Calculated properties

compound & symmetry & case & theory & remark & total-energy difference E − E_R3m [meV/atom] \\
\hline
ordered Mg$_{0.5}$Zn$_{0.5}$O & P3m1 & - & r2SCAN+D3(BJ) & doubtful: it includes the strain energy of another functional's geometry & -17.38 \\
2H-SiC & P63mc & started as wurtzite & SCAN & doubtful: it includes the strain energy of another functional's geometry & 2.49 \\
GeTe & F-43m & - & r2SCAN & doubtful: it includes the strain energy of another functional's geometry & 302.9 \\
zinc-blende ZnS & F-43m & - & PW91+U & doubtful: it includes the strain energy of another functional's geometry & -1.03 \\
ordered Si$_{0.5}$Sn$_{0.5}$ & Fm$\bar{3}$m & - & GFN1-xTB (tight binding) & - & -133.9 \\
ordered CdSe$_{0.5}$Te$_{0.5}$ & P$\bar{4}$m2 & - & r2SCAN+rVV10 & doubtful: it includes the strain energy of another functional's geometry & -4.80 \\
tetragonal perovskite barium titanate & - & - & r2SCAN & doubtful: it includes the strain energy of another functional's geometry & 0.47 \\
WS$_{2}$ (tungsten disulfide) & Pa$\bar{3}$ & - & LDA & doubtful: it includes the strain energy of another functional's geometry & 654.2 \\
InTe (indium monotelluride) & C2/m & - & PET-MAD-S 1.6 (machine-learned potential) & doubtful: it includes the strain energy of another functional's geometry & 65.09 \\
3R-copper aluminum oxide & - & - & TPSS & doubtful: it includes the strain energy of another functional's geometry & -456.9 \\
KNbO$_{3}$ (potassium niobate) & R$\bar{3}$ & - & PBEsol & - & 23.26 \\
GeSe & P63mc & - & PET-OMAD-S (machine-learned potential) & - & 151.3 \\
Mg3ZnO4 & R-3m & - & rigid-ion Morse (force field) & - & -52.87 \\
GeSb2S4 & I-4m2 & - & optB88-vdW & - & 81.40 \\
ordered Mg$_{0.5}$Cd$_{0.5}$Te & I$\bar{4}$2d & - & PET-OMat-S (machine-learned potential) & - & -0.76 \\
4H-germanium carbide & P6$_{3}$mc & P63mc before relaxation & r2SCAN+rVV10 & - & 0.28 \\
cubic SrTiO3 & Pm-3m & - & rigid-ion Morse (force field) & - & 0.00 \\